Simulation summary

compound, space group, system, functional, result
hafnium disilicide, -, "(0001) thin film, t ≈ 11 Å, outermost Hf atoms replaced with V", HSEsol, magnetic moment per atom 0.2 Bohr magnetons per atom
VRu3(0001) surface, P63/mmc, 8.4 Å thick, HISS, electron work function 4.5 eV
TaNbCN, P63mc, -, optB88-vdW, DOS near EF (about ±0.4 eV) 0.317 states/eV per atom
Fe2IrAl3, P4/mmm, -, HSE06, DOS near EF (about ±0.2 eV) 0.170 states/eV per atom; spin polarisation of the electronic states near the Fermi level -3.80 %; maximum site-projected spin moment 2.522 Bohr magnetons